Fe3Ir intermetallic (Fm-3m, No. 225) was studied in PBEsol, where its mean spin polarisation of a current that phonons alone scatter equals 36 %, its largest spin polarisation along any direction of a current that phonons alone scatter equals 36 %, its size of the mean spin polarisation of a current that phonons alone scatter equals 36 % and its phonon-limited resistivity at 300 K along the best direction equals 18.13 μΩ cm.

Within r2SCAN+rVV10, the (10-11) surface of TiSeS (R3m) is found to have a surface energy of 0.8 J/m2.

Within r2SCAN, Al8 Fe6 Si3 Te8 (P2/c, No. 13) is found to have a density of 4.89 g/cm³, an energy above competing phases of 112 meV/atom, a cohesive energy of 3.87 eV/atom and a states at Fermi level of 0.11 per eV per atom.

Within r2SCAN+U, Ba4 Fe1 O12 Sr1 Ta2 (C2/m, No. 12) is found to have a formation energy of -3.0 eV/atom.